Q: What does LDA give for TlLa₂NaSe₃S [Pm, monoclinic] (remark: doubtful: it includes the strain energy of another functional's geometry)?
A: The energy of mixing from NaLa2TlSe4 and NaLa2TlS4 in the P2/m structure is -1.190 meV/atom.